First-principles data

α-Al2O3 in R-3c, Cl on O's site next to Zn on Al's site, charge +1, spin 1/2, about C1 symmetry; PBEsol on HSE06 geometries; net spin on all the Al atoms -0.01 electrons; net spin on all the Cl atoms 0.01 electrons; net spin on all the O atoms 0.99 electrons; net spin on all the Zn atoms 0.01 electrons